First-principles data

| crystal | space group | case | functional | remark | result |
|---|---|---|---|---|---|
| molybdenum | Im-3m | ordered alloy formed by replacing 1 out of every 16 Mo atoms with Hf, uncharged Mo15Hf ordered cell, symmetry Pm-3m, pulled along [100] under uniaxial stress | r²SCAN | not checked against measurements; earlier instabilities weren't tested | ideal tensile strength (ITS, first local maximum in true stress) 29.2 GPa; engineering tensile strain at peak stress 12.5 %; change in ideal tensile strength relative to the pure host -7.5 % |
| a perfect crystal of hcp Ru | - | pulled normal to (10-11) at 0 K with the lateral lattice held and no shear, in its smallest cell, which allows no slip | RPBE | not checked against measurements | ideal tensile strength (ITS, max. normal stress) 41.6 GPa |
| copper | Fm-3m | ordered alloy formed by replacing 1 out of every 16 Cu atoms with Cr, Cu15Cr, no net charge, symmetry Im-3m, stretched along [110], other stresses zero | RPBE | not checked against measurements; earlier instabilities weren't tested | ideal tensile strength (ITS, first local maximum in true stress) 4.29 GPa; engineering tensile strain at peak stress 7.5 %; change in ideal tensile strength relative to the pure host -3.1 % |
| HfO2 | Pca21 | polar orthorhombic structure, axes b < c < a, in tension along [001], other stresses relaxed | HSE06 on r2SCAN geometries | the same calculation in r2SCAN missed its lab check; the functionals may not fail in the same way | tensile σ_ideal (estimated at r2SCAN ε_peak) 27.2 GPa |
| ZrN | Fm-3m | in tension along [211], other stresses relaxed | PBEsol | the same calculation in r2SCAN missed its lab check | ideal tensile strength (ITS, first local maximum in true stress) 37.0 GPa |
| aluminum nitride | P63mc | ordered alloy formed by replacing 1 out of every 8 Al atoms with B, wurtzite, charge-neutral Al7BN8 supercell, space group P3m1, uniaxial tension along [0001], other stress components relaxed | PBEsol | not checked against measurements; the structure may change to another form before the highest stress; earlier instabilities weren't tested; the guest probably rearranges at a first, lower peak | ideal tensile strength (a later, higher peak of the true stress) 33.2 GPa |